Simulation summary

monoclinic Pd18Tl2In25 (space group C2/m), close dopant pair | r²SCAN | minimum Tl–Tl separation 3.121 Å